{"compound": "unsupported 2-cation-layer (111) slab cleaved from ferroelectric o-Hf0.5Zr0.5O2 (Pca21)", "system": "polar axis c, Hf and Zr in alternate planes, with 4 × (O replaced by 2 F) on each face per 45 Å² cell", "method": "one-shot HSE06 on r²SCAN+rVV10 orbitals and geometries", "remark": "this method missed its lab check; it may have no barrier to the lower form; only metastable; the k-mesh can miss a band edge", "ionisation energy I from bulk Ev at the surface with positive bound charge [eV]": 10.48, "bulk-referenced ionization potential of the negatively polarized surface [eV]": 10.91}